unimolecular rate theory on CCSD(T)//PBE0-D3(BJ) gives gaseous PtF4 (10 Pa partial pressure, N2 buffer gas at 100 Pa) (remark: the same calculation in ωB97M-V missed its lab check on main-group rates; the program warned about an electronic state; spin-orbit coupling is treated only roughly) a log k upper limit (base 10, k in s⁻¹) for total one-step unimolecular decomposition at 100 °C of -21.8, a log k upper limit (base 10, k in s⁻¹) for total one-step unimolecular decomposition at 200 °C of -14.3, a log k upper limit (base 10, k in s⁻¹) for total one-step unimolecular decomposition at 300 °C of -9.5, a log k upper limit (base 10, k in s⁻¹) for total one-step unimolecular decomposition at 400 °C of -6.3 and a lower bound on decomposition temperature T_dec, defined by a total one-step unimolecular rate of 0.01 s⁻¹ of 610 °C. r2SCAN predicts that an O atom (bonded to 3 In and 1 Zn; 3.40 Å from the defect) at interstitial H (charge -1; as a hydroxyl; nearest metals Zn at 2.4 Å, Zn at 2.5 Å, In at 2.7 Å, In at 2.8 Å and In at 3.0 Å) in a-InZnO (In:Zn = 2:1) (remark: not checked against measurements; a learned potential made the glass; metals trap two of the electrons, and in HSE06 such forms are almost never as stable as charge +1; includes a lasting rearrangement of the glass; without the cell's charged background, about 0.2 eV higher per unit of positive charge; with the core hole its sign may differ) has an initial-state O 1s binding energy relative to the average for oxygen in the defect-free film of -0.53 eV and an initial-state ΔBE(O 1s) vs. the same atom without the defect of 0.16 eV. r²SCAN-D4/SMD//B3LYP-D4 gives H3O⁺-promoted hydrolysis of the Ge–O bond of the SiGe oxide model cluster Ge(OH)3-OSiH3 in water (explicit solvation by 6 further H2O, 1 mol dm⁻³ etchant, by an associative mechanism) (remark: this method missed its lab check; probably too high, as the hydronium must stay beside the bond) a Gibbs energy of activation at 25 °C taken as the largest increase from the reactants or any preceding minimum of 36.7 kJ/mol and a per-bond log10 TST rate (rate in s⁻¹) for 1 M etchant at T = 25 °C of 6.4. RPBE on r²SCAN geometries gives Ir migration by the interstitial mechanism in NbC (Fm-3m) (remark: not checked against measurements; the ideal crystal is unstable in this method) a 3D migration barrier of 1.90 eV, a solution energy at the highest saddle point, relative to bulk Ir of 9.53 eV, an E_int − E_min, with E_int for the true interstitial and E_min for the lowest-energy form, on a host site of 0.34 eV and a direct interstitial hopping barrier (no intermediate substitutional configuration) of 1.56 eV. r²SCAN-D4//ωB97X-D3(BJ) predicts that the gas-phase dissociative electron attachment e⁻ + Cu(acac)(PMe3) → Cu(acac)⁻ + PMe3 (acac: acetylacetonato) (remark: not checked against measurements) has a thermodynamic threshold energy at 0 K of 1.59 eV. rev-vdW-DF2 predicts that an ordered monolayer of the phosphonic acid C6H6F9O3P (R-PO(OH)2 → RPO3H* + ½ H2, R = 1H,1H,2H,2H-perfluorohexyl) on clean TiN(100) (remark: not checked against measurements; a small difference, which magnifies errors) has a differential reaction energy per molecule from 2.80 to 3.20 molecules/nm² (negative = favorable) of -5.6 eV and a differential reaction energy per molecule from 3.20 to 3.74 molecules/nm² (negative = favorable) of -4.0 eV. HSE06 ΔSCF on r²SCAN+rVV10 geometries predicts that a C atom (in CH3; bonded to 3 H, and to Si of the surface) of reacted InMe3 (split into C2H7InO (with OH from the slab, with no bond to the surface) and CH3 (on Si)) on Si(111) with OH chemisorbed on all top-layer Si atoms, one per atom (at a coverage of 0.87/nm²) (remark: not checked against measurements; an idealized termination; other products may be lower) has a chemical shift ΔE_b of the C 1s core level relative to C with 3 H and one In as bonded neighbours in an isolated In(CH3)3 molecule of -0.86 eV. PBEsol gives the band of the C-H stretch of CH2 bonded to C and N (the lower in wavenumber of 2 such; 3 modes per cell) at the reacting site after the step O-H* + Hf(NEt2)4 → O-Hf(NEt2)3* + HNEt2 on α-cristobalite SiO2(101) with a single-silanol density of 4.9 nm⁻² (1.6 nm² per periodic cell) (remark: not checked against measurements; the product may have lower forms; rough, from few k-points) an in-plane IR intensity per cell (x + y) of 120 km/mol. r2SCAN predicts that the recoil ejection of O from the surface of fluorinated MgO(111), with 13.1 bridging F per nm² (O bonded to 6 Mg atoms of the slab and 2.18 Å lower than the highest atom, initial velocity along the outward normal, 0.91 nm² supercell, T = 0 K) has a mean oxygen-magnesium bond length to the surface before the kick of 2.10 angstrom, a Bader effective charge of the struck oxygen atom before momentum transfer of -1.66 e and an avg. Bader charge (bonded Mg neighbors, pre-kick) of 1.67 e. optB88-vdW//rev-vdW-DF2 gives MoO2I2 on NH/Mo(110) at a precoverage of 10.7 NH/nm² (slab cell with a surface area of 1.12 nm²) (remark: the same calculation in rev-vdW-DF2 missed its lab check on clean surfaces; the layer rearranges into a higher form than its reference, and a lower one may exist) an E_ad (negative = bound) of -2.99 eV. optB88-vdW//rev-vdW-DF2 gives Ir(100) with adsorbed cyclo-C(CH)CCCHCH(O) (remark: the same calculation in rev-vdW-DF2 missed its lab check) a formation energy relative to CH4(g), H2O(g) and H2(g) of 7.47 eV. HSE06-D3(BJ)//r²SCAN+rVV10 predicts that the etch reaction GaF3(s) + HBr(g) → GaF2Br(g) + HF(g) of bulk GaF3 (R-3c) (remark: only r2SCAN+rVV10 has a lab check's verdict) has an overall reaction energy per removed atom of 1.90 eV. r²SCAN+rVV10 gives Cl-covered Rh(111) at a coverage of 4.0 Cl atoms/nm², starting from the clean surface (0.75 nm² slab cell) (remark: from a provisional projection; r2SCAN+rVV10's magnetism here may be an artefact) a ⟨ICOHP⟩ of intact Rh–Rh back bonds, before modification, surface Rh sites taking up 1 added Cl of -1.27 eV and a final-state average ICOHP of the unbroken back bonds to Rh of surface Rh atoms having 1 added Cl neighbors of -1.21 eV. LAK on r²SCAN geometries predicts that an O atom (bonded to 4 In; 3.70 Å from the defect) at an O vacancy holding one H (charge +1; as H on metal; the missing O was bonded to 3 In and 1 Ga; nearest metals In at 2.1 Å, Ga at 2.2 Å, In at 2.2 Å, In at 2.5 Å and In at 3.4 Å) in amorphous In-Ga oxide (In:Ga = 3:1) (remark: such values missed their lab check; a learned potential made the glass) has a ¹⁷O quadrupole coupling constant (C_Q) of -1.86 MHz. rev-vdW-DF2 predicts that the transition state for diffusion of P into the Si-terminated CoSi2(111) surface (2.0 P atoms/nm², between its most stable site up to 2.58 Å deep and that 2.58 to 5.16 Å deep) (remark: a whole plane shifted sideways, so it may depend on the slab's size; the saddle leads to a state with a displaced host atom) has a maximum displacement of the host atoms of 0.82 angstrom and a deformation energy E_def of the host lattice of 3.64 eV. r2SCAN gives aluminum-site cadmium in Ga3AlP4 (No. 215) (chemically ordered alloy) a nearest-neighbour distance d_NN of Cd (neighbour: P), charge 0 of 2.49 angstrom, a Cd off-site displacement, q = 0 of 0.04 angstrom, a nearest-neighbour distance d_NN of Cd (neighbour: P), charge -1 of 2.50 angstrom and a Cd off-site displacement, q = -1 of 0.01 angstrom. r²SCAN+rVV10//rev-vdW-DF2 predicts that Ti(CH3)Cl on Al(CH3)-covered, Al-terminated Al3Ti(110) (Al(CH3) coverage 5.7 nm⁻²) (slab cell with a surface area of 1.4 nm²) (remark: the same calculation in rev-vdW-DF2 missed its lab check on clean surfaces; the layer has a lower arrangement that the search missed; the search may have missed a lower arrangement of the layer) has a formation energy relative to Ti(s), CH4(g), HCl(g) and H2(g) of -1.70 eV and a change in adsorption energy relative to the clean surface (positive = weaker binding) of 0.06 eV. HISS gives an interstitial carbon atom in baddeleyite (ZrO2) (spin-polarized, total moment 1 μB at charge state +3 and 0 μB at charge state +2, not the lowest-energy structure but a metastable one at charge state +2) (remark: one charge is never the lowest (negative U); the host also self-traps holes; such values missed their lab check) a vertical emission energy for radiative hole capture at charge state +2 of 1.21 eV and a vertical photoionisation energy for hole release from charge state +3 of 5.09 eV. r2SCAN gives carbon-site chlorine in 4H-SiC (polytype 4H, h site of the C sublattice, defect charge -1) an on-site force constant of Cl along the softest direction of 7.1 eV/Å², an intermediate principal value of the onsite force-constant tensor Φ_ii of the chlorine atom of 11.9 eV/Å² and an on-site force constant of Cl along the stiffest direction of 12.9 eV/Å². r²SCAN+rVV10 gives a Si dangling bond (backed by two Si and one Ge, a model of the Pb1 centre) near the interface of SiO2 on Si0.5Ge0.5(001) strained to Si (1.0 Å into the Si0.5Ge0.5 from interface 1, total charge 0, reaction: Si• + NH3 → Si-NH2 + H) (remark: one path at one site in one model; the bonds that change differ from those named; the released atom ends up bonded, not free; not checked against measurements) an initial-state energy, E_IS, with the lone neutral dangling bond and NH3 in the gas phase as the energy zero of -0.25 eV and an E_TS − E(DB⁰) − E(NH3, gas) of 1.43 eV. CCSD(T)//ωB97X-D3(BJ) predicts that the WCl3(NH2)⁻ + Cl dissociation channel of electron attachment to an isolated WCl4(NH2) molecule (remark: not checked against measurements) has a thermodynamic threshold energy at 0 K of 1.33 eV. r²SCAN+rVV10 predicts that polar orthorhombic HfO2 (space group 29) with cation-site Sc at 6.25% and compensating O vacancies on 1.56% of the O sublattice ((111) film, +2% biaxial strain, Hf30Sc2O63 SQS cell, homogeneous polarization switching with polar and spacer layers interchanged) (remark: this method missed its lab check; another path to the same state is lower; real films switch at far lower fields) has an intrinsic coercive field for forward switching, from the steepest slope of the energy path of 15.4 MV/cm and an intrinsic coercive field from max. dE/dP along the path, backward switching of 15.2 MV/cm. r²SCAN+rVV10 predicts that a Cl atom (bonded to 2 La of the surface; accepting 2 H bonds from O) of reacted HCl (split into Cl (on La) and H (on O)) on hydroxylated h-La2O3(0001) with 10.0 OH nm⁻² (at a coverage of 0.83/nm²) (remark: one of several forms of this termination; the surface is metastable, as it has a lower form; other products may be lower) has a shortest Cl–La_surf bond distance of 3.13 angstrom, a max. Cl-La bond length (adsorbate-substrate) of 3.25 angstrom, a shortest HB length r_HB (H to acceptor, accepted from O–H) of 2.32 angstrom and a z coordinate relative to the highest non-hydrogen atom of the slab without adsorbate of 0.8 angstrom. r2SCAN predicts that a pair made of indium-site silicon and an oxygen interstitial in bixbyite In2O3 (charge -1, C1 symmetry, local vibrational mode: the 2nd highest of 6 found about its light atoms, mainly a stretch of O-Si) (remark: its lab check passed, but had no case like this; further local modes may be missing) has a harmonic vibrational wavenumber of 910 cm⁻¹, a harmonic LVM frequency ω with ³⁰Si instead of ²⁸Si as the defect Si atom of 898 cm⁻¹, a harmonic wavenumber after ¹⁶O → ¹⁸O isotopic substitution of the defect's oxygen of 907 cm⁻¹ and a harmonic vibrational frequency with ¹⁸O substituted for ¹⁶O at an O site 1.64 Å from the defect Si atom of 887 cm⁻¹. HSE06 gives interstitial Si near the interface of SiO2 on Si(001) (model 3) (1.0 Å into the amorphous SiO2 from interface 1, bonded to 3 O at charge +2, bonded to 1 H + 3 Si at charge 0) (remark: one site in one model; the defect moves or rebonds away from this site) a total spin moment in charge state +1 of 1 μ_B, a minimum bond length at the Si atom (Si–H bond), charge state +1 of 1.478 angstrom, an IAO atomic charge of Si for the defect in charge state +1 of 0.56 e and a Hirshfeld spin on the main spin-bearing atom, Si, q = +1 of 0.61 μ_B. r²SCAN on r²SCAN+rVV10 geometries gives the reaction Si-O + H2 → Si-H + H-O of one molecule with one Si-O bond in a-SiOₓ (x = 1.5, Si44O66 model) (lowest-lying among such bonds considered) (remark: the same calculation in r2SCAN+rVV10 missed its lab check on reaction energies; the glass is a bond-switching model) a Δ_rE relative to the infinitely separated molecule and glass, negative if exoergic of 0.70 eV. RPBE on rescaled r²SCAN geometries predicts that B bound to the Pt vacancy in PtAl2 (No. 225) (remark: not checked against measurements; the lowest interstitial has a host atom off its site, which may take a high barrier to reach; in the undisturbed crystal it would dissolve less, bind to vacancies much more strongly and perhaps move faster) has a common logarithm of the vacancy content per matrix atom that puts half of the B in B–vacancy complexes at 100 °C of -32.1, a common logarithm of the vacancy content per matrix atom that puts half of the B in B–vacancy complexes at 400 °C of -17.7 and a common logarithm of the vacancy content per matrix atom that puts half of the B in B–vacancy complexes at 800 °C of -11.0. PBEsol predicts that polar orthorhombic (Pca21) Hf0.5Zr0.5O2 with Ba on 3.12% of the cation sites and compensating vacancies on 1.56% of the O sites ((001) film at -1% biaxial strain, one quasi-random Zr16Hf15BaO63 cell, uniform polarization reversal with oxygen crossing the cation planes, through Pbcm) (remark: the same calculation in r2SCAN+rVV10 missed its lab check; real films switch at far lower fields) has an intrinsic coercive field for forward switching, from the steepest slope of the energy path of 17.8 MV/cm and an intrinsic coercive field from max. dE/dP along the path, backward switching of 19.5 MV/cm. r²SCAN+rVV10 gives the reaction Se-Se + CH3OH → Se-OCH3 + H-Se of one molecule with one Se-Se bond in GeSe2 (amorphous) (at one 2.36 Å bond picked for a low transition state, with the attacked Se bonded to 1 Ge and 1 Se, and the leaving Se to 1 Se and 1 Ge at an angle of 101° to the bond) (remark: barely checked against measurements; a learned potential made the glass; probably about 0.2 eV too low, to judge by coupled cluster on molecules; a higher saddle may lie on the way) a TS energy (relative to the isolated molecule and bare glass) of 1.30 eV and a reaction barrier measured from the molecule's most stable state beside the bond of 1.69 eV. RPBE//rev-vdW-DF2 predicts that dissociation of adsorbed Ru(dmbd)(CO)3 into adsorbed Ru(CO)3 and adsorbed dmbd on Ru(0001) carrying 7.5 preadsorbed CO per nm² (1.59 nm² cell, dmbd: 2,3-dimethylbutadiene) (remark: the clean surface's value is doubtful; DFT didn't follow the whole path; an earlier saddle may be higher) has an E_TS(covered) − E_TS(clean), both relative to the gas phase of 4.24 eV. r²SCAN on r²SCAN+rVV10 geometries predicts that an I atom (bonded to 2 Ni of the surface) of reacted HfI4 (split into HfI2 (on Ni and Si), I (on Ni) and I (on Si)) on pristine (010) facet of Pnma NiSi (smallest lattice constant b) (at a coverage of 0.89/nm²) (remark: the thin slab distorts; the surface is metastable, as it has a lower form; other products may be lower) has a net Bader charge of the iodine atom in the ground state of -0.30 e, a QTAIM charge of I in the presence of the core hole, including the hole's charge of 0.05 e and a change in adsorbate Bader electron population from the ground state to the core-hole state (overestimates electron transfer) of 0.74. TASK predicts that an N vacancy near the interface of Si3N4 on Si(001) (0.5 Å into the Si from interface 2, at a site bonded to 3 Si) (remark: one site in one model; one charge is only metastable; the carrier is trapped on other atoms nearby; its rebonding leaves an atom further out short of a bond; the same calculation in HSE06 missed its lab check) has a defect level (+1/0) above E_V of silicon of -0.22 eV.